Calculated properties

We ran PBE on the (001) face of CoPtNi (P2/m, No. 10) (film thickness 19.2 Å) and found that its vacuum work function is 5.02 eV. When Ge replacing Sb (site 1 of 3) in In4Ga2P3Sb3 (Pmm2, No. 25) (substitution level 1/6) is calculated with LDA (remark: doubtful), the total spin magnetic moment of the cell is 0.185 μB and the maximum spin magnetic moment on a single atom is 0.056 μB. We ran PBEsol on a sheet of Hf3ZrSe5S3 (remark: doubtful: it includes the strain energy of another functional's geometry) and found that its formation energy from the elements is -1.41 eV atom⁻¹. When the (11-20) face of LiCdO2 (R-3m, No. 166) (film thickness 4.8 Å) is calculated with PBEsol, the specific surface energy is 0.97 J/m2. When the (100) face of Mg2ZnO3 (P21/m, No. 11) (film thickness 10.2 Å) is calculated with PBEsol+D3(BJ) (remark: doubtful: it includes the strain energy of another functional's geometry), the specific surface energy is 3.74 J/m2. We ran PBE on the (11-20) face of ZrTaN2 (P-6m2, No. 187) (film thickness 6.1 Å) and found that its mean density of states in a window of roughly ±0.2 eV centred on EF is 0.471 states/eV per atom. When a neutral S monovacancy (next to 3 Be and 1 Mg) in MgBeZn2S4 (R3m, No. 160) (supercell of 32 atoms) is calculated with PBEsol, the avg. 1NN radial relaxation around the defect (+ outward, − inward) is -0.001 Å and the largest displacement magnitude among host-lattice atoms is 0.576 Å. We ran PBE on Li4Sc2TaNbS8 (C2/m) and found that its volume per atom is 16.9 A^3/atom. When the (110) face of fcc Th (film thickness 10.5 Å) is calculated with r²SCAN+SOC (remark: doubtful: it includes the strain energy of another functional's geometry), the specific surface energy is 1.40 J/m2. When Li2ZnGeO4 (C2/m, No. 12) is calculated with PBEsol, the mh* (harmonic average over directions) is 1.408 m_e, the shear modulus (VRH average) is 57.65 GPa and the Hill-averaged Young's modulus is 149.1 GPa. When the (100) face of ordered In0.5Al0.5N (Pmn21, No. 31) (film thickness 9.9 Å) is calculated with PBEsol, the IP is 5.58 eV. We ran MACE-MPA-0 (machine-learned potential) on SnGeSi2O8 (P-1) and found that its volume per atom is 9.5 A^3/atom. When B replacing C in HfWCN (P3m1, No. 156) (substitution level 1/9) is calculated with PBEsol (remark: doubtful: it includes the strain energy of another functional's geometry), the substitution energy is 1.10 eV. When a 2D sheet of GeSb2Se2Te2 (R3m, No. 160) (2 ML) is calculated with rev-vdW-DF2 (remark: doubtful), the vacuum work function is 5.95 eV. We ran WC on the (11-20) face of alpha-NaCoO2 (film thickness 7.2 Å) (remark: doubtful: it includes the strain energy of another functional's geometry) and found that its specific surface energy is 1.91 J/m2. When a neutral Si vacancy in Y2AlSi2 (C2/m) (35-atom cell) is calculated with r2SCAN, the mean density of states in a window of roughly ±0.4 eV centred on EF is 0.405 states/eV per atom. We ran PBEsol on the (10-10) face of AuS (P63mc, No. 186) (film thickness 6.6 Å) and found that its mean density of states in a window of roughly ±0.2 eV centred on EF is 0.847 states/eV per atom. When In6Ga4Al2As9N3 (P3m1, No. 156) is calculated with PET-MAD-S 1.6 (machine-learned potential) (remark: doubtful: the cell and its end members may not have kept one structure), the excess enthalpy over a mechanical mixture of P3m1 In3Ga2AlAs6 and P3m1 In3Ga2AlN6 is 222.3 meV atom⁻¹. We ran PBEsol on the (010) surface of In3AlGa2P3As3 (Cm) (12.2 Å film) and found that its specific surface energy is 0.54 J/m2. We ran PBE on Sn2CGe (P63mc, No. 186) and found that its mean density of states in a window of roughly ±0.2 eV centred on EF is 0.199 states/eV per atom. We ran PBEsol on a neutral Ga monovacancy (site 4 of 6) in Ga6PAs2Sb3 (Pm, No. 6) (supercell of 24 atoms) and found that its avg. 1NN radial relaxation around the defect (+ outward, − inward) is -0.149 Å and its largest displacement magnitude among host-lattice atoms is 0.296 Å. We ran r²SCAN+D3(BJ) on Br replacing Te in BiSbSe2Te (R3m, No. 160) (substitution level 1/7) and found that its substitution energy is -0.04 eV. When the (100) surface of MgSb2O6 (P42/mnm) (7.0 Å film) is calculated with r2SCAN, the specific surface energy is 1.46 J/m2. When Ga substituting for Si (next to 4 C) in Si4C3Ge (Pm) (1 in 16) is calculated with PBEsol, the mean density of states in a window of roughly ±0.4 eV centred on EF is 0.079 states/eV per atom.